DFT results

[HSE06] model structure 2 for the SiO2-on-Si(001) system, Si atom (bonded to 3 Si at 2.34 to 2.39 Å; 0.0 Å from the defect's centre; 1.1 Å into the Si from the interface) at a Si dangling bond (backed by three Si, a centre of the Pb family) (charge 0; spin moment 1 μB; 1.1 Å into the Si from the interface) in a stack (remark: one small model of the interface): intrinsic-atomic-orbital (IAO) charge of Si (ground state) = -0.10 e